Calculated properties

When Be on Al's site next to Ti on Al's site in wurtzite AlN (P63mc) (charge +1, Cs symmetry, atom: the defect's Be, with 3 N as neighbours) is calculated with RPBE at r²SCAN's lattice, the highest local vibrational mode (LVM) frequency with only this atom allowed to move is 661 cm⁻¹.
When Ti_Si in NbSi₂ (P6₂22) (rich limits set by the pure elements or spontaneous vacancies, ignoring other compounds) is calculated with RPBE on r²SCAN geometries (remark: not checked against measurements), the defect formation energy of dissolved Ti, Nb-rich chemical potentials, bulk Ti reference is 0.19 eV and the defect formation energy of dissolved Ti, Si-rich chemical potentials, bulk Ti reference is 0.98 eV.
We ran r²SCAN+rVV10//rev-vdW-DF2 on atomic Ni adsorbed on Ni-terminated δ-Ni2Si(100) (axes b < a < c) precovered with 15.3 Si per nm² (1.05 nm² cell) (remark: the same calculation in rev-vdW-DF2 missed its lab check on clean surfaces) and found that its formation energy referenced to solid Ni is -0.46 eV and its shift in adsorption energy vs. the clean surface (positive if weaker) is -0.66 eV.
When solid Sn(C12H28NP2SeTe)2 (C12H28NP2SeTe has SMILES CC(C)P(=[Se])(N=P([Te-])(C(C)C)C(C)C)C(C)C) (molecular crystal, space group P21/c, 4 formula units per primitive cell) is calculated with r²SCAN+rVV10//rev-vdW-DF2 (remark: the same calculation in rev-vdW-DF2 missed its lab check on differences between like compounds), the sublimation energy at 0 K without ZPE is 218.3 kJ/mol and the subl. enthalpy (298 K, ΔE_static − 2RT approximation) is 213.3 kJ/mol.